Simulation summary

At the r2SCAN meta-GGA level, K7NaZn2O6 (P-1) shows a calculated direct band gap of 2.26 eV.
According to r²SCAN+U, Cu2 F4 Rb1 (No. 15) has a calculated direct band gap of 0.69 eV.
According to HSE06 hybrid DFT, EuCl$_{2}$·2H$_{2}$O (No. 15) has a calculated direct band gap of 3.49 eV.
At the r2SCAN meta-GGA level, Dy1 F6 Na1 Rb2 (No. 225) (remark: 4f levels left out) shows a calculated direct band gap of 7.56 eV.
At the HSE06 hybrid DFT level, Ag2 Cl8 Sr1 Zr1 (No. 2) shows a calculated direct band gap of 3.47 eV and a bandgap calculated with spin–orbit coupling (SOC) of 3.31 eV.
At the HSE06 hybrid DFT level, Ga1 Ge1 Li3 O5 (No. 33) shows a calculated direct band gap of 5.29 eV and a bandgap calculated with spin–orbit coupling (SOC) of 5.29 eV.
At the HSE06 hybrid DFT level, Co1 F4 Fr1 (No. 2) shows a calculated direct band gap of 4.09 eV and a bandgap calculated with spin–orbit coupling (SOC) of 4.06 eV.
At the r²SCAN+U level, Mn1 O8 Sb1 Ti2 (No. 65) shows a calculated direct band gap of 1.24 eV and a bandgap calculated with spin–orbit coupling (SOC) of 1.19 eV.